Task: estimate the r2SCAN+U result for KCuO2 (space group Cmcm).
Answer: net magnetic moment 0.00 μB/atom